First-principles data

Calculations on Ga4GeS4 in I-4 (wavelength: 1550) with crystal optics for second-harmonic generation (r²SCAN+rVV10's bands, shifted to HSE06's gap) yield a Δn(1550 nm) of 0.028 and a minimum phase-matchable second-harmonic wavelength λSH of 1296 nm.

Calculations on Ga2RuLi in P4/mmm with DFT (r2SCAN) yield a formation energy of -0.41 eV per atom.

Calculations on BiLi in P4/mmm with r²SCAN+rVV10 yield an atomic volume of 23.5 Å³ per atom.

With DFT (r2SCAN), we obtain for Al2Mn in I4/mmm (nonmagnetic calculation) a mass density of 4.66 g cm⁻³, a cohesive energy (E_coh) of 3.53 eV per atom and a DOS(EF) of 2.237 per eV per atom.

With r²SCAN+rVV10, we obtain for KF·2H2O in Pmc2_1 a magnetization M of 0.00 Bohr magnetons per atom.

With DFT (r2SCAN), we obtain for pyrochlore lutetium titanate a mass density of 7.41 g cm⁻³, a decomposition energy (negative if stable) of 19 meV atom⁻¹ and a cohesive energy (E_coh) of 7.04 eV per atom. As measured, it has a density of 7290 kg/m³.

With DFT (PBE), we obtain for Lu2BN in Cmcm an atomic volume of 14.4 Å³ per atom.

Calculations on Ni2ScCaAs2 in P6_3/mmc with DFT (r2SCAN) yield a hyperbolic window width ΔE of 0.00 eV, a chroma C* of 3, a CIE L* of 70, a redness (a*) of 1, a b* component in CIE L*a*b* color space of -3 and a smallest eigenvalue of the plasma frequency tensor of 3.20 eV.